DFT results

| formula | space group | system | theory | remark | result |
|---|---|---|---|---|---|
| clean TiN(100) | - | reaction [C4H9S]* + ZrCl4 → Cl* + [C4H9S]ZrCl3* at a full inhibitor layer of butanethiol (bound by BuSH → C4H9S* + ½ H2; 5.6 per nm²), less one molecule per cell,, 1.78 nm² cell, gas at 10 Pa | transition-state theory on rev-vdW-DF2//r2SCAN+rVV10 | not checked against measurements; from a constrained structure, not a true saddle; in the adsorbed product the ligand only bridges to the surface; other bonds change too; the reference layer relaxed to a lower form; with estimated vibrations | log10 of the reverse rate constant in s⁻¹ at 250 °C -3.5 |
| clean Mo(110) surface | - | reaction Ru(EtCp)2 → Ru(EtCp)* + EtCp* (Ru(EtCp)2 = bis(ethylcyclopentadienyl)ruthenium) at a full inhibitor layer of pyridine (bound by pyridine → C5H4N* + ½ H2; 4.6 per nm²), 1.54 nm² cell, gas at 10 Pa | transition-state theory on r2SCAN+rVV10 | not checked against measurements; from a constrained structure, not a true saddle; the final products' energy is unknown; with estimated vibrations | log10 of the net rate per site in s⁻¹ at 150 °C, for this reaction in the absence of competing ones -74.8; log10 of the net rate per site in s⁻¹ at 250 °C, for this reaction in the absence of competing ones -60.8; log10 of the net rate per site in s⁻¹ at 350 °C, for this reaction in the absence of competing ones -51.2 |
| TaAl₃(1 1 0) surface | I4/mmm | D022 structure, 16.3 Å slab, relaxed in the 1×1 cell, cut between atomic planes 1.36 Å apart, with Al outermost on one side and Ta and Al on the other, on the side cut with Ta and Al outermost, for the Ta atom 1.17 Å below the outermost atom | r2SCAN | - | outward displacement from the ideal bulk position -1.14 Å; lateral displacement relative to the bulk-terminated position 2.52 Å; Bader charge -0.74 e; minimum Ta-Al distance 2.713 Å |
| Li/Si co-substituted wurtzite AlN with cation-site fractions of 2.08% Li and 4.17% Si | - | stress-free, one quasi-random Al45Si2LiN48 cell | HSE06 | the same calculation in r2SCAN+rVV10 missed its lab check | optical dielectric constant normal to the c-axis 4.14; ion-clamped dielectric constant parallel to c 4.32 |